{"formula": "bare Ru(0001) surface versus a methylated amorphous SiO2 surface used to model SiOCH, with 2.8 Si-CH3 and 1.4 OH per nm²", "case": "initial uptake of tricarbonyl(trimethylenemethane)ruthenium after the inhibitor trimethoxy(propyl)silane (100 Pa; a full layer wherever it stays), gas-phase precursor at a pressure of 10 Pa", "xc": "transition-state theory on rev-vdW-DF2//r2SCAN+rVV10 (no better than guessing on published processes)", "remark": "this method missed its lab check on sticking probabilities; first steps on ideal surfaces, not a film's selectivity; one patch of a glass that a learned potential made; the limits are for a further step that takes 1 s or no time; the slab may have a lower form; this approach missed its lab check on selectivity; uptake on Ru(0001) may be too high; uptake on SiOCH may be too low", "lower estimate of log10 of the relative uptake rate, Ru(0001) vs. SiOCH, at T = 250 °C": 0.9, "lower estimate of log10 of the relative uptake rate, Ru(0001) vs. SiOCH, at T = 350 °C": 0.7, "upper bound of log_10(r_Ru(0001)/r_SiOCH), r = uptake rate, at 250 °C": 3.3, "upper bound of log_10(r_Ru(0001)/r_SiOCH), r = uptake rate, at 350 °C": 4.8}